Simulation summary

| compound | symmetry | method | result |
|---|---|---|---|
| ErZr3Hg4 | Im-3m | r2SCAN meta-GGA | density 11.64 g/cm3; N(E<sub>F</sub>) 0.554 per eV per atom |
| WBi<sub>4</sub>O<sub>8</sub>Te | Pnc2 | r2SCAN meta-GGA | density 9.30 g/cm3; energy above the convex hull of competing phases 7 meV atom⁻¹; cohesive energy 4.53 eV/atom |
| Sc<sub>3</sub>Tb<sub>2</sub>S<sub>7</sub> | C2/m | r2SCAN meta-GGA | density 4.58 g/cm3; energy above the convex hull of competing phases -16 meV atom⁻¹; N(E<sub>F</sub>) 0.12 per eV per atom |
| CdGe6Te7 | R3 | r²SCAN+rVV10 | density 6.29 g/cm3; energy above the convex hull of competing phases 46 meV atom⁻¹; cohesive energy 3.17 eV/atom |
| Ta3N4 | I4/mmm | r²SCAN+rVV10 | density 12.82 g/cm3; energy above the convex hull of competing phases 68 meV atom⁻¹; cohesive energy 7.61 eV/atom; N(E<sub>F</sub>) 0.20 per eV per atom |
| AsTeSe<sub>2</sub> | P1 | vdW-DF-cx | density 5.28 g/cm3; energy above the convex hull of competing phases 110 meV atom⁻¹ |
| Na<sub>4</sub>TeO<sub>5</sub> | I4/m | r2SCAN meta-GGA | density 3.97 g/cm3; cohesive energy 3.71 eV/atom |
| Rb<sub>2</sub>OHI | P4mm | r²SCAN+rVV10 | density 3.42 g/cm3; energy above the convex hull of competing phases 46 meV atom⁻¹; cohesive energy 3.17 eV/atom |
| KFeOS | Cmcm | r2SCAN meta-GGA | density 3.09 g/cm3; energy above the convex hull of competing phases -16 meV atom⁻¹; cohesive energy 4.27 eV/atom |
| Ta<sub>2</sub>BeSiO<sub>8</sub> | I-4m2 | r2SCAN meta-GGA | density 7.43 g/cm3; energy above the convex hull of competing phases 55 meV atom⁻¹; cohesive energy 6.93 eV/atom |
| Mg3CdSe4 | P-43m | r²SCAN+rVV10 | density 3.91 g/cm3; energy above the convex hull of competing phases 19 meV atom⁻¹; cohesive energy 3.47 eV/atom |
| Rh<sub>2</sub>ZnTe<sub>4</sub> | Fd-3m | r²SCAN+rVV10 | density 7.46 g/cm3; energy above the convex hull of competing phases 52 meV atom⁻¹; cohesive energy 3.77 eV/atom |